r2SCAN+rVV10 run on CsRb2Sb2Br9 (space group P-3m1, #164) finished: calculated direct band gap = 1.96 eV, bandgap calculated with spin–orbit coupling (SOC) = 1.83 eV
r2SCAN+U+rVV10 run on Rb2CoCl5 (space group P2/m, #10) finished: calculated direct band gap = 0.66 eV
r2SCAN+rVV10 run on Ca4HgBr8 (space group C2/m) finished: calculated direct band gap = 3.94 eV, bandgap calculated with spin–orbit coupling (SOC) = 3.81 eV
r2SCAN+rVV10 run on AgScZrSe4 (space group Imma, #74) finished: calculated direct band gap = 0.47 eV
HSE06 run on AuCrF6 (space group R-3) finished: calculated direct band gap = 2.36 eV, bandgap calculated with spin–orbit coupling (SOC) = 2.35 eV
GW (G0W0 from r2SCAN) run on Ag3Co(CN)6 (space group P-31m, #162) finished: calculated direct band gap = 5.54 eV, QP renormalization factor Z_VBM = 0.77, Z_CBM = 0.76, bandgap calculated with spin–orbit coupling (SOC) = 5.41 eV, calculated SOC-corrected minimum direct gap = 5.49 eV
HSE06 run on C2H14N2Nd2O16S4 (space group P21/c) (remark: 4f levels left out) finished: calculated direct band gap = 6.45 eV
r2SCAN run on BaCuRu5O11 (space group P63mc, #186) finished: calculated direct band gap = 0.15 eV
HSE06 run on Zr3O3N2 (space group Cm) finished: calculated direct band gap = 4.12 eV, bandgap calculated with spin–orbit coupling (SOC) = 3.87 eV
HSE06 run on Li2Fe3SbO8 (space group P63mc, #186) finished: calculated direct band gap = 3.00 eV, bandgap calculated with spin–orbit coupling (SOC) = 3.00 eV
HSE06 run on Rb2MgSnCl6 (space group Fm-3m) finished: calculated direct band gap = 4.22 eV, bandgap calculated with spin–orbit coupling (SOC) = 3.82 eV, calculated SOC-corrected minimum direct gap = 4.18 eV
r2SCAN+rVV10 run on Ba2YAlSe5 (space group P-1, #2) finished: calculated direct band gap = 2.32 eV